First-principles data

We ran DFT (PBEsol) on tetragonal V5Cr4Zn (P4/mmm, No. 123) and found that its V/N is 12.2 Å3/atom.